RPBE//rev-vdW-DF2 run on elementary step cyclo[C(O)CHCH₂CHCHCHCHCH]* → cyclo[CCHCH₂CHCHCHCHCH]* + O* on the Rh(100) surface (remark: not checked against measurements) finished: reaction energy at infinite separation of the adsorbed species = 0.52 eV
HSE06-D3(BJ)//r2SCAN+rVV10 with a ωB97M-V cluster correction run on Ge(111):H (1 H per top Ge), etch step (*Ge)SiI3 → *GeI + SiI2(g) (SiI2 leaving), lateral cell size: 1.25 nm² (remark: not checked against measurements) finished: ΔE_rxn to the adsorbed (pre-desorption) products = 1.03 eV
RPBE//r2SCAN+rVV10 run on Si₀.₅Ge₀.₅(100)-(2×1), with one Cl on each dimer atom, etch step (*Si)2SiCl2 + Cl(g) → (*Si)SiCl3 + *Si• (Cl• breaking the Si-Si back bond; once the site has reacted with 1 Cl2), initial-state d(Si–Cl) = 2.04, 2.06 Å, d(Si–Si) = 2.33, 2.34 Å, 1.22 nm² surface cell (remark: not checked against measurements; includes the strain of a crowded layer; its electronic state is in doubt; one random arrangement of the alloy; without the halogen atom's spin-orbit coupling) finished: product energy relative to the isolated reactants, at the most favourable site found = -1.69 eV
optB88-vdW//rev-vdW-DF2 run on AlH(CH₃)Cl* → Al(CH₃)Cl* + H* on θ-CuAl₂(101) (Al/Cu-terminated) (remark: this method puts whole depositions too far uphill) finished: reaction energy at infinite separation of the adsorbed species = -0.07 eV
RPBE//rev-vdW-DF2 run on cleavage of SiHCl₃* into SiCl₃* and H* on CsCl-structured RuSi(110) with Ru/Si termination and 14.4 preadsorbed Si per nm², periodic surface cell of 0.97 square nanometres (remark: not checked against measurements; the surface itself rearranges) finished: reaction energy at infinite separation of the adsorbed species = -0.46 eV
HSE06-D3(BJ)//r2SCAN+rVV10 run on otherwise bare GaN(101̄0), reaction C2H5* + H* → C2H6(g) (recombinative desorption) at two top atoms that face each other across a trough (Ga-C2H5 and N-H), 1.32 nm² simulation cell (remark: not checked against measurements) finished: energy change of reaction, final state = separated products = 1.19 eV, reaction energy with products still adsorbed = 0.74 eV, desorption energy E_des (gaseous product) = 0.44 eV
r2SCAN+rVV10 run on non-crystalline SiOₓ of composition x = 1.75 (Si₄₀O₇₀ cell), reaction Si-O + HCl → Si-Cl + H-O of one molecule with one Si-O bond, cleavage of one 1.65 Å bond selected for a low-lying TS, attacked Si coordinated to 3 O and 1 Si, departing O to 2 Si, bond angle 146° at that O (remark: this method missed its lab check on reaction energies; the glass is a bond-switching model) finished: E(product) − E(empty glass) − E(free molecule) = -0.12 eV
optB88-vdW//rev-vdW-DF2 run on the reaction AlCl2F* → AlClF* + Cl* on Al-terminated Ni2Al3(10-11) (remark: this method puts whole depositions too far uphill) finished: reaction energy at infinite separation of the adsorbed species = 0.16 eV
rev-vdW-DF2 run on scission of surface-bound SiCl₂SiCl₃ into surface-bound SiCl₃ and SiCl₂ on the Si/Ti termination of Ti₅Si₃(0001) (remark: not checked against measurements; the program warned about an electronic state) finished: reaction energy at infinite separation of the adsorbed species = -2.14 eV
rev-vdW-DF2 run on SiH₃Cl* → SiH₂Cl* + H* on Si-precovered Co/Si-terminated CoSi(100) (13.7 Si/nm²), periodic surface cell of 1.17 square nanometres (remark: not checked against measurements) finished: reaction energy at infinite separation of the adsorbed species = -0.96 eV
r2SCAN+rVV10 run on Ta(110) clean surface, reaction AlMe2* → AlMe* + Me* (further dissociation; following AlMe3 → AlMe2* + Me*; the grafted Al is bonded to four Ta of the surface), 1.23 nm² simulation cell (remark: not checked against measurements; the initial surface has a lower form) finished: reaction energy (negative = exothermic) = -0.41 eV, reaction energy into the product at the optimal site identified = -0.75 eV
rev-vdW-DF2 run on the reaction SiCl3I* → SiCl2I* + Cl* on Si-terminated Mo5Si3(110) (remark: not checked against measurements) finished: reaction energy at infinite separation of the adsorbed species = -1.56 eV
r2SCAN+rVV10 run on amorphous GeSe, reaction Ge-Ge + HF → Ge-F + H-Ge of one molecule with one Ge-Ge bond, at one 2.5 Å bond picked as typical, with the attacked Ge bonded to 2 Se and 2 Ge, and the leaving Ge to 2 Se and 2 Ge at angles of 92°, 99° and 144° to the bond (remark: this method missed its lab check on reaction energies; a learned potential made the glass) finished: E(product) − E(empty glass) − E(free molecule) = 0.39 eV
HSE06-D3(BJ)//r2SCAN+rVV10 with a ωB97M-V cluster correction run on single-silanol-terminated (101) surface of α-cristobalite SiO₂ with a hydroxyl density of 4.9 nm⁻², etch step (*O)3Si(CH3) + HF(g) + H2O(g) → (*O)3SiF + CH4(g) + H2O(g) (HF replacing CH3, with H2O as the proton's relay), lateral cell size: 1.63 nm² (remark: not checked against measurements; other bonds change too) finished: energy of the separated products relative to the separated reactants = -1.34 eV, reaction energy from separated reactants to adsorbed products = -1.79 eV, E_des (both gaseous products together) = 0.45 eV
RPBE//rev-vdW-DF2 run on CH₃CH₂OH* → CH₂CH₂OH* + H* on Ru(0001) already carrying 2.9 × 10¹⁴ CH₂CHCH₂/cm², periodic surface cell of 1.02 square nanometres (remark: not checked against measurements) finished: reaction energy at infinite separation of the adsorbed species = 0.47 eV
RPBE//r2SCAN+rVV10 run on fluorinated α-Al₂O₃(0001) with 15.3 F/nm², ligand transfer F* + Si(CH3)3(OCH3) → OCH3* + SiF(CH3)3, which hands OCH3 to a top Al atom (originally bonded to 3 O and 3 F), in-plane supercell area: 1.37 nm2 (remark: not checked against measurements; a surface atom is also pulled from its site; the product has a lower form) finished: net reaction energy including product desorption, relative to the separated reactants = 1.63 eV, desorption energy of the product molecule = 0.19 eV
optB88-vdW//rev-vdW-DF2 run on the reaction Hf(MeCp)2(CH3)* → Hf(MeCp)(CH3)* + (MeCp)* on Si-terminated HfSi(210) (axes b < c < a) (remark: this method puts whole depositions too far uphill) finished: reaction energy at infinite separation of the adsorbed species = -0.46 eV
RPBE//rev-vdW-DF2 run on reaction SiH3CH3* → CH3* + SiH3* on Si-terminated MnP-type RhSi(011) (axes b < a < c) precovered with 8.8 Cl per nm², periodic surface cell of 1.58 square nanometres (remark: not checked against measurements; a pose with a barely broken bond is lower; an adsorbed state may be short-lived) finished: reaction energy at infinite separation of the adsorbed species = 0.95 eV
r2SCAN+rVV10 run on amorphous Si3N4 with 4.3 F and 4.3 NH per nm², etch step (*N)2(*NH)SiF + HF(g) + HF(g) → (*N)2SiF2···*NH2 + HF(g) (HF adding across the Si-N back bond (to *NH), with a second HF as the proton's relay), at the Si that starts bonded to F at 1.59, N at 1.69, N at 1.80 and N at 1.84 Å, 1.16 nm² cell (remark: not checked against measurements; its edge-sharing tetrahedra may be unusually reactive; one patch of a glass that a learned potential made; one site of one small amorphous model; other bonds change too; the surface is metastable, as it has a lower form) finished: energy of the separated products relative to the separated reactants = -2.92 eV
RPBE//rev-vdW-DF2 run on step in which adsorbed NH₃ and adsorbed Br react to give adsorbed NH₂ and adsorbed HBr on W(110) (remark: not checked against measurements) finished: reaction energy at infinite separation of the adsorbed species = 1.62 eV
rev-vdW-DF2 run on SiHCl₃* → SiHCl₂* + Cl* on I-precovered, Si-terminated Mo₃Si(110) (5.9 I/nm²), periodic surface cell of 1.35 square nanometres (remark: not checked against measurements; an adsorbed state may be short-lived) finished: reaction energy at infinite separation of the adsorbed species = 1.59 eV
HSE06-D3(BJ)//r2SCAN+rVV10 run on clean mixed-dimer 2×4 reconstruction of GaP(001), reaction Si2H6(g) → SiH3* + SiH3* (dissociative adsorption; SiH3 goes to the Ga atom and SiH3 to the P atom) at the two atoms of one dimer (bare Ga and bare P), computational cell spanning 2.36 nm^2 (remark: not checked against measurements; the path's product lies well above the lowest) finished: relative energy of the product (non-interacting reactants taken as zero) = -0.11 eV
rev-vdW-DF2//r2SCAN+rVV10 run on (101̄4) NiCl₂ surface, ligand transfer Cl* + Sn(acac)2 → acac* + SnCl(acac), which hands acac to a top Ni atom (originally bonded to 5 Cl), in-plane supercell area: 1.44 nm2 (remark: not checked against measurements) finished: net reaction energy including product desorption, relative to the separated reactants = -0.20 eV
optB88-vdW//rev-vdW-DF2 run on step in which adsorbed CH₂CHCH₂ and adsorbed O react to give adsorbed CH₂CCH₂ and adsorbed OH on Pt(111) (remark: not checked against measurements) finished: reaction energy at infinite separation of the adsorbed species = 0.28 eV